Simulation summary

formula  space group  case  method  remark  isotropic ²⁹Si hyperfine parameter A_iso [MHz]  axial spin-dipolar term b of the ²⁹Si A-tensor (A∥ = a_iso + 2b) [MHz]
β-silicon nitride  -  carbon-phosphorus pair (C_{N}–P_{Si}), charge +1, spin 1/2, on the N site with 3 Si at a mean 1.73 Å, about Cs symmetry, nucleus: Si with 4 N at 1.72 to 1.78 Å, 4.28 Å from the atom with the most spin, mean of 2 alike  PBEsol on HSE06 geometries  the isotropic part lacks core polarization  -2.14  -0.44
4H-SiC  P63mc  F on C's site next to N on C's site, 4H polytype, charge +1, spin 1/2, on the hexagonal site of C and the quasi-cubic site of C, about C1 symmetry, nucleus: Si with 3 C at 1.87 to 1.98 Å, 3.21 Å from the atom with the most spin  HSE06  this charge is never the stable one; rough, as it's sensitive to the k-mesh; the isotropic part lacks core polarization  -117  -10.4